Simulation summary

When an O atom (neighbours Zn at 2.09 Å (which has 5 O), Ga at 2.11 Å (5 O), In at 2.14 Å (5 O), In at 2.18 Å (5 O)) in amorphous InGaZnO4 (defect-free, quenched sample 2, 1 eV broadening, energy scale calibrated to ZnO's measured peak) is calculated with LAK with a full core hole on r2SCAN geometries (remark: such values missed their lab check; a learned potential made the glass), the onset of the O K-edge absorption (where the cross-section reaches 0.25 Mb) is 531.60 eV, the centroid of the O K-edge absorption (over 528 to 548 eV) is 538.39 eV, the peak energy of the O K-edge absorption (1st of 5 peaks) is 533.0 eV, the peak energy of the O K-edge absorption (2nd of 5 peaks) is 534.7 eV, the peak energy of the O K-edge absorption (3rd of 5 peaks) is 537.1 eV and the peak energy of the O K-edge absorption (4th of 5 peaks) is 540.4 eV.